Simulation summary

* AgF2H (P63/mmc), +3% shear strain between [1-100] and [0001]: HSE06 calculated min. direct gap 3.596 eV
* monoclinic Au2GeHgS2Te2 (C2), on the lattice of Ag2HgGeS2Te2: optB88-vdW calculated min. direct gap 0.885 eV
* orthorhombic HfO4Ti (Pmc21): LDA calculated min. direct gap 3.004 eV
* SrCu2O4 (Pmna), on the lattice of CaCu2O4: r²SCAN+D4 calculated min. direct gap 1.025 eV
* monoclinic Br2CaF4SbTl (C2): HSE06 calculated min. direct gap 3.970 eV
* cubic PtS2 (Fd-3m): HSE06 calculated min. direct gap 2.229 eV
* In3GaSe2S2 (R3m), +1% biaxial strain in the (0001) plane: PBEsol+D3 calculated min. direct gap 0.324 eV
* cubic perovskite CsF3Hg, -3.6% biaxial strain in the (111) plane, other dimensions held: HSE06@PBE calculated min. direct gap 5.354 eV
* rhombohedral AlO4ScZn (R3m), -1.2% uniaxial strain along [0001]: HSE06 calculated min. direct gap 5.133 eV
* hexagonal AlHPRb (P63mc), +1.5% biaxial strain in the (0001) plane: TASK calculated min. direct gap 3.724 eV
* monoclinic CdLiO2Rb (C2/m): HSE06 calculated min. direct gap 2.689 eV
* rhombohedral Ba2Br6KNa (R3): GW (G0W0 from r²SCAN) calculated min. direct gap 7.133 eV